Within r2SCAN, Hf4Co7Sn4 (P-43m, No. 215) is found to have a volume of 15.8 Å³ per atom.
Within HSE06, HfOI2 (Immm, No. 71) is found to have a theoretical band gap of 2.18 eV.
Within r2SCAN, LuHf2Pt3Sn2Bi (Imm2, No. 44) (remark: with spin-orbit coupling) is found to have an energy above competing phases of 31 meV/atom.
Within band alignment in G0W0 (on r2SCAN's bands), the (110) Mg3ZnTe4 surface (P-43m, No. 215) (atoms: as cut, against: water) (remark: from the mean of two faces 0.4 eV apart) is found to have an electron affinity by G0W0 of 2.77 eV, a margin for making hydrogen at pH 7 by G0W0 of 1.26 eV, a margin for making oxygen at pH 7 by G0W0 of 1.00 eV and a limiting margin for splitting neutral water by G0W0 of 1.00 eV.
Within r2SCAN+rVV10, the (110) NaBi3O8 surface (Cmmm, No. 65) is found to have a surface energy of 0.85 J/m².
BaMn3Co8Sn3Sb2 (P4/mmm, No. 123) was studied in r2SCAN, where its shear modulus equals 57 GPa and its Young's modulus equals 142 GPa.
Within r2SCAN, a neutral Mg vacancy in Na2MgPt3 (P63/mmc) (Mg-rich) is found to have a formation energy of 2.11 eV.
Within a learned potential, on slabs that it relaxed and DFT didn't, cubic perovskite PrAlO3 is found to have a mean surface energy of the equilibrium shape, from slabs that a learned potential relaxed and DFT didn't of 1.90 J/m², a share of the equilibrium shape on its main form of face, from slabs that a learned potential relaxed and DFT didn't of 66 %, a flatness of the equilibrium shape, from slabs that a learned potential relaxed and DFT didn't of 1, an elongation of the equilibrium shape, from slabs that a learned potential relaxed and DFT didn't of 1 and a sphericity of the equilibrium shape, from slabs that a learned potential relaxed and DFT didn't of 0.97.
Within r2SCAN, the (110) MgRe2N4 surface (Pnnm, No. 58) is found to have a surface energy of 2.32 J/m².
Within r2SCAN, K2CdH4 (Pnma, No. 62) is found to have a hole self-trapping energy of 0.84 eV and a depth of the self-trapped hole's level of 2.24 eV.
Mg14FeCrO16 (Pmmm, No. 47) was studied in r2SCAN+U, where its largest atomic moment equals 3.43 μB, its magnetisation equals 0.00 T and its lead of parallel spins over the best other order equals -17 meV per magnetic atom.
Within r2SCAN+rVV10, Sr3PBr3 (I4_132, No. 214) is found to have a formation energy of -2.09 eV per atom.
Within r2SCAN, CsYbGaSe3 (Cmcm) is found to have a volume of 31.7 Å³ per atom.
PdO2 (P-3m1) was studied in r2SCAN+rVV10, where its density equals 6.89 g/cm³, its energy above competing phases equals 32 meV/atom and its cohesive energy equals 3.85 eV/atom. When PdO2 (rutile, P42/mnm) is measured, the density is 7.44 g/cm³ (powder, pycnometric).
Within r2SCAN, the (110) ZnGaAlO4 surface (Imma, No. 74) (remark: may be polar) is found to have a surface energy of 2.04 J/m².
Within r2SCAN, the (211) Pd2AuHg surface (P4/mmm, No. 123) is found to have a surface energy of 1.20 J/m².
the (110) Pd2AlO6 surface (P4_2/mnm, No. 136) was studied in r2SCAN, where its work function equals 7.05 eV.
MgZnGa2Al2Te2Se6 (P1, No. 1) was studied in r2SCAN+rVV10, where its bulk modulus equals 41 GPa.
Ag_i in Mg30SnSe32 (Amm2, No. 38) was studied in r2SCAN+rVV10 (remark: may include the filling of a band), where its binding energy of one added Ag atom equals 0.22 eV.
the (103) Hg2SnGeAs4 surface (I-4, No. 82) was studied in r2SCAN+rVV10, where its surface energy equals 0.60 J/m².
Within r2SCAN, LaCo4Ga (Cmmm, No. 65) is found to have a magnetic moment of 0.00 μB per atom.
Within r2SCAN+rVV10, Hg2Zn2Se3S (C2, No. 5) is found to have a magnetic moment of 0.00 μB per atom.
A dilute Cu solute in TaNbC (P21/m) was studied in r2SCAN, where its heat of solution of Cu equals 2.84 eV, its heat of solution of Cu at saturation equals 2.84 eV, its change of volume by one atom of Cu equals -3.4 Å³ and its excess of the heat at saturation over that from the element equals 0.00 eV.
Within r2SCAN, the (210) surface of Ta2Os4IrGeB2 (P4/mbm) is found to have a surface energy of 2.90 J/m².
Zn4Be12Se15 (I-43m) was studied in r2SCAN+rVV10, where its formation energy equals -0.84 eV per atom.
Ba4Nb12O19 (I4/mmm, No. 139) was studied in r2SCAN, with faces that a learned potential relaxed and DFT didn't, where its formation energy of a 5 nm particle, from slabs that a learned potential relaxed and DFT didn't equals -2.509 eV per atom.
Within r2SCAN+rVV10, the (11-2) Ba2SiTe4 surface (P2_1/m, No. 11) is found to have a surface energy of 0.41 J/m².
ScTaO4 (P2_1/c, No. 14) was studied in G0W0@r2SCAN, where its theoretical band gap by G0W0 equals 4.58 eV.
Ta6PdTe (Cmcm, No. 63) was studied in PBEsol, where its volume equals 18.9 Å³ per atom.
Within r2SCAN, the (100) surface of Mg7VO8 (Fm-3m) (remark: may be polar) is found to have a surface energy of 1.13 J/m².
Within HSE06, Hf3GeN (Cmcm) is found to have a theoretical band gap of 0.00 eV.
Cs2Sr2S3 (R-3m, No. 166) was studied in optB86b-vdW, where its theoretical least direct gap equals 1.43 eV.